Q: What does r2SCAN give for the 60° perfect dislocation in zinc monoselenide [F-43m] (b = 1/2⟨110⟩, ξ ∥ ⟨110⟩, (111) glide plane, most favourable core geometry identified, periodic array of dipoles with cores spaced 19 Å) (remark: not checked against measurements; the cell has little or no gap, so it may not be converged; a split core, whose energy depends on the cell; depends a little on where the elastic correction puts the line)?
A: The core energy (core radius b, mean of the Se and Zn cores) is 0.318 eV/Å.

Q: What does r2SCAN give for the Frank partial of vacancy type in BN [F-43m] (Burgers vector 1/3⟨111⟩, line along ⟨110⟩, fault plane (111), lowest core structure found, dipole array with cores 12 Å apart) (remark: not checked against measurements; the cell has little or no gap, so it may not be converged; a split core, whose energy depends on the cell)?
A: The core energy (core radius b, mean of the B and N cores) is 2.904 eV/Å and the line energy (core, elastic and stacking fault parts, mean of the B and N cores) is 3.646 eV/Å.

Q: What does r2SCAN give for the threading edge dislocation (TED) in carborundum [P63mc] (4H, Burgers vector b = 1/3⟨11-20⟩, dislocation line ∥ [0001], (1-100) glide plane, most stable core found, periodic dipole array, core–core distance 11 Å) (remark: not checked against measurements; depends a little on where the elastic correction puts the line)?
A: The core energy (core radius b, mean of two unlike cores) is 1.015 eV/Å.

Task: estimate the r2SCAN result for the perfect screw dislocation in ZnS [F-43m] (Burgers vector 1/2⟨110⟩, line along ⟨110⟩, core structure: shuffle set, in the middle of a six-membered ring, dipole array with cores 19 Å apart) (remark: not checked against measurements).
Answer: core energy (core radius b) 0.340 eV/Å, line energy (core and elastic parts) 0.608 eV/Å, prelogarithmic elastic factor 0.237 eV/Å and excess volume per unit length 0.4 Å³/Å